{"compound": "AlGa₄InN₆", "space_group": "R3", "method": "PET-OMat-S+D3(BJ) (machine-learned potential)", "shear modulus (Hill average) [GPa]": 100.0, "Young's modulus (Hill average) [GPa]": 250.5, "elastic constant C11 [GPa]": 314.8, "elastic constant C12 [GPa]": 113.3, "elastic constant C13 [GPa]": 82.64, "elastic constant C33 [GPa]": 330.3}